Within RPBE//r²SCAN+rVV10, the reaction P2(g) → P2* (adsorption of a growth species) on InAs(111)B-2×2 free of foreign adsorbates (1.92 nm² supercell) (remark: not checked against measurements; a bond of the slab itself opens) is found to have an energy of adsorption (negative when energetically favourable) of 0.01 eV. The reaction GaH(g) → GaH* (adsorption of a growth species) on H-covered (0001) surface of AlN (three-quarters of the surface atoms H-terminated, A = 1.00 nm² per cell) was studied in r²SCAN+rVV10 (remark: not checked against measurements), where its energy of adsorption (negative when energetically favourable) equals -2.95 eV.